Calculations on XeC2O4F2 in C2/m (at 3 GPa) with HSE06+D3(BJ) yield an electron effective mass m* of 1.87 mₑ.
Calculations on InMnI3 in C2/m with hybrid DFT (HSE06) yield a total magnetic moment per atom of 1.0 μB per atom.
Calculations on La3C2 in R-3m, rhombohedral (at 5 GPa) with SG4 yield a mean atomic volume of 22 Å³/atom.
With optB88-vdW, we obtain for Fe5CoNi in Cm (-3% biaxial strain in the (100) plane) a total magnetic moment per atom of 2.2 μB per atom.
With hybrid DFT (HSE06), we obtain for CoCuO4 in I4_1md, tetragonal (at 8 GPa) a total magnetic moment per atom of 0.3 μB per atom.
Calculations on Ag3AuSe2 in R32, rhombohedral with SevenNet-l3i5 (machine-learned potential) yield a softest optical mode frequency at q = 0 (negative if unstable) of 32.85 cm^-1.
With TM, we obtain for Co3Pd2Pt3 in P3m1, trigonal a total magnetic moment per atom of 0.9 μB per atom.
Calculations on BaMoSe4 in I4_1/a, tetragonal with PET-MAD-S 1.6 (machine-learned potential) yield a C44 of 10.52 GPa, a Poisson's ratio from the Hill-averaged bulk and shear moduli of 0.385, a longitudinal wave velocity of the polycrystalline aggregate of 2.821 km/s, a speed of sound (shear waves, polycrystal) of 1.218 km/s and a ΘD (elastic) of 128.8 K.
With hybrid DFT (HSE06), we obtain for PbCa3O4 in Pm-3m, cubic a B0 of 103 GPa.
With MS-B86bl, we obtain for TaMo2 in Fd-3m, cubic an electronic density of states near the Fermi level (within about 0.2 eV) of 1.021 states/eV per atom.
Calculations on Co2AgAl in P4/mmm, tetragonal with rev-vdW-DF2 (remark: doubtful: it includes the strain energy of another functional's geometry) yield a formation energy of 0.1 eV atom⁻¹.
With DFT-LDA, we obtain for LiH3O2 in C2/m, monoclinic an electron effective mass m* of 0.53 mₑ.
Calculations on KSmO2 in R-3m (+1.5% uniaxial strain along [11-20]) with hybrid DFT (HSE06) yield a maximum site-projected spin moment of 4.914 μ_B.
With PET-OMat-S (machine-learned potential), we obtain for Ga2Sc3N5 in C2/m, monoclinic (+3% biaxial strain in the (010) plane) a mean atomic volume of 11 Å³/atom.
Calculations on ZrTeFI in Pm with DFT-LDA yield a computed band gap of 0.7 eV.
With DFT (PBEsol), we obtain for V3Se4 in P-1, triclinic (+0.75% uniaxial strain along [001]) a longest V bond length in the first coordination shell of 2.803 Å and an average transverse strain of -0.185 %.